TiZrVTe6 [Cm]
functional: DFT (LDA)
calculated E_gap: 0.0 eV

SnMn3STe3 [P3m1]
functional: DFT-r2SCAN
calculated E_gap: 0.5 eV

Pt3HfTeSe7 [P3m1], at 1 GPa
functional: DFT-r2SCAN
calculated E_gap: 0.0 eV

PbCdSTe [R3m], at 0.5 GPa
functional: DFT-HSE06
calculated E_gap: 0.6 eV